Q: What does r²SCAN+rVV10 give for the reaction Ru(EtCp)2 → C14H17Ru* + H* (by C-H scission; Ru(EtCp)2 = bis(ethylcyclopentadienyl)ruthenium) at a full inhibitor layer of butanal (bound by butanal → C4H7O* + ½ H2; 4.0 per nm²), less one molecule per cell, on W (110), bare (1.48 nm² cell)?
A: The interatomic distance between the reacting carbon and hydrogen atoms at the transition state is 1.50 Å, the interatomic distance between the reacting hydrogen and tungsten atoms at the transition state is 1.85 Å and the interatomic distance between the reacting carbon and tungsten atoms at the transition state is 2.29 Å.

Q: What does r²SCAN+rVV10 give for the reaction HfCp2Cl2 → C10H9Cl2Hf* + H* (by C-H scission; HfCp2Cl2 = dichlorobis(cyclopentadienyl)hafnium) at a full inhibitor layer of aniline (bound by aniline → C6H6N* + ½ H2; 1.9 per nm²) on Ru (0001), bare (1.57 nm² cell)?
A: The interatomic distance between the reacting carbon and hydrogen atoms at the transition state is 1.48 Å, the interatomic distance between the reacting hydrogen and ruthenium atoms at the transition state is 1.65 Å and the interatomic distance between the reacting carbon and ruthenium atoms at the transition state is 2.11 Å.